Simulation summary

Calculations on rhombohedral ordered Ca<sub>2</sub>AsCl<sub>0.5</sub>I<sub>0.5</sub> (R3m) (R3m ordered phase, 10% dissimilar pairs) with hybrid DFT (HSE06) yield a calculated electronic band gap of 0.00 eV. Calculations on trigonal Al<sub>2</sub>Ga<sub>2</sub>NP<sub>3</sub> (P3m1) with HSE12s yield a calculated electronic band gap of 0.91 eV. With hybrid DFT (HSE06), we obtain for trigonal Al<sub>3</sub>Lu<sub>9</sub>O<sub>2</sub> (P-3m1) (at the lattice parameters of Sc<sub>9</sub>Al<sub>3</sub>O<sub>2</sub>) a calculated electronic band gap of 0.00 eV. With hybrid DFT (HSE06), we obtain for hexagonal CaBaSbH (P6<sub>3</sub>mc) a calculated electronic band gap of 2.27 eV. Calculations on orthorhombic TaInO<sub>4</sub> (Cmcm) with DFT (r2SCAN) yield a calculated electronic band gap of 3.67 eV. Calculations on In₂SSeTe (Pm) with DFT (LDA) (remark: doubtful: the gap is so narrow that the bands may be crossed or inverted) yield a calculated electronic band gap of 0.12 eV. Calculations on tetragonal ordered Cd<sub>0.5</sub>Hg<sub>0.5</sub>Se (P4/mmm) (at a pressure of 0.5 GPa) with hybrid DFT (HSE06) yield a calculated electronic band gap of 0.00 eV. Calculations on rhombohedral Sn<sub>3</sub>MgS<sub>2</sub>Se<sub>2</sub> (R-3m) with hybrid DFT (HSE06) yield a calculated electronic band gap of 0.00 eV. With hybrid DFT (HSE06), we obtain for rhombohedral CsBrF<sub>2</sub> (R-3m) a calculated electronic band gap of 4.76 eV. With hybrid DFT (HSE06), we obtain for orthorhombic InAg<sub>2</sub>SbSe<sub>4</sub> (Ama2) a calculated electronic band gap of 1.74 eV. Calculations on trigonal ordered Hg<sub>0.5</sub>Cd<sub>0.5</sub>Se<sub>0.5</sub>Te<sub>0.5</sub> (P3m1) (ε = +2.4% along [1-100], all other strain components zero) with DFT (r2SCAN) yield a calculated electronic band gap of 0.00 eV. With hybrid DFT (HSE06), we obtain for cubic Rh<sub>7</sub>Ti (Fm-3m) ((110) biaxial strain, ε = -1%) a calculated electronic band gap of 0.00 eV. Calculations on Sc3AlIn2F14 (Imm2) with hybrid DFT (HSE06) yield a calculated electronic band gap of 4.62 eV. With DFT (LDA), we obtain for monoclinic WCaSe<sub>4</sub> (P2/c) a calculated electronic band gap of 0.00 eV. Calculations on AuCl3 (P21/c) (+3% biaxial strain in the (001) plane, other dimensions held) with rev-vdW-DF2 yield a calculated electronic band gap of 1.11 eV. Calculations on rhombohedral Hg<sub>4</sub>PbMg<sub>2</sub>Se<sub>7</sub> (R3m) (at a pressure of 1 GPa) with hybrid DFT (HSE06) yield a calculated electronic band gap of 0.72 eV. Calculations on CsTiI3 (P63/mmc) (+1% biaxial strain in the (10-10) plane) with PBEsol+DMFT yield a calculated electronic band gap of 0.00 eV. With DD-RSH-CAM, we obtain for orthorhombic La<sub>2</sub>O<sub>3</sub> (Pnma) a calculated electronic band gap of 4.76 eV. In the lab, La2O3 (P-3m1) shows a band gap of 6.0 eV (indirect, approximate). Calculations on L10 IrTi (+1.8% shear, axes [001] and [100]) with hybrid DFT (HSE06) yield a calculated electronic band gap of 0.00 eV. Measurements on unstrained IrTi (phase not stated) find a band gap of 0 eV (a metal, no gap). With DFT (r2SCAN), we obtain for trigonal IrLi<sub>2</sub>AgH<sub>6</sub> (P-3m1) a calculated electronic band gap of 2.23 eV. With r²SCAN+SOC, we obtain for monoclinic Ni<sub>2</sub>CoWMoSi<sub>4</sub> (C2) a calculated electronic band gap of 0.00 eV. Calculations on PdAuIn (Imma) with SCAN+rVV10 yield a calculated electronic band gap of 0.00 eV. Calculations on D022 InPd<sub>3</sub> with TPSS yield a calculated electronic band gap of 0.00 eV. With hybrid DFT (HSE06), we obtain for LuCoGaO4 (Cm) (at 6 GPa) a calculated electronic band gap of 3.07 eV. Calculations on Nb2Ni (I4/mcm) with DFT-PBEsol yield a calculated electronic band gap of 0.00 eV. Calculations on cubic W<sub>5</sub>Nb<sub>3</sub> (Im-3m) with HSE03+SOC yield a calculated electronic band gap of 0.00 eV. Calculations on orthorhombic Al<sub>3</sub>Mo<sub>4</sub> (Fmmm) with hybrid DFT (HSE06) yield a calculated electronic band gap of 0.00 eV. Calculations on PbGeAs2 (I-42d) (at 4 GPa) with hybrid DFT (HSE06) yield a calculated electronic band gap of 0.00 eV. With hybrid DFT (HSE06), we obtain for orthorhombic Sn<sub>2</sub>GaAu<sub>2</sub> (Cmc2<sub>1</sub>) (ε_[010] = +1.2%, uniaxial) a calculated electronic band gap of 0.00 eV. With optPBE-vdW, we obtain for TaNiPt (C2/m) (+3% biaxial strain in the (001) plane, other dimensions held) a calculated electronic band gap of 0.00 eV. Calculations on monoclinic SnIn<sub>7</sub>Pt<sub>4</sub>Rh<sub>2</sub> (Pm) (ε = +1.6% along [100], all other strain components zero) with HSE12 yield a calculated electronic band gap of 0.00 eV. With hybrid DFT (HSE06), we obtain for rhombohedral MgPb<sub>3</sub>Se<sub>4</sub> (R-3m) (ε_[1-100] = +1.5%, uniaxial) a calculated electronic band gap of 0.79 eV.